Simulation summary

| compound | system | theory | remark | calculated band gap (counting any defect levels) [eV] |
|---|---|---|---|---|
| wurtzite AlN with 8.33% Sr and 8.33% Ti on the cation sublattice | stress-free, Al₄₀Sr₄Ti₄N₄₈ SQS supercell, one configuration | HSE06 on r2SCAN+rVV10 geometries | this method missed its lab check | 2.83 |